First-principles data

Within r2SCAN meta-GGA, the recoil ejection of HfCl4 from the surface of rearranged form of bare monoclinic HfO2(001), then modified (O replaced by 2 Cl: 5.7 per nm²) (kick along the outward normal to the group HfCl4 as a whole with ligands that it shared with its neighbours, which has 1 Hf-O and 2 Cl-Hf bonds to the surface and whose Hf lies 1.98 Å below the highest atom, 1.06 nm² cell at 0 K) is found to have an average Bader charge on the bonded O neighbours prior to recoil of -1.29 e.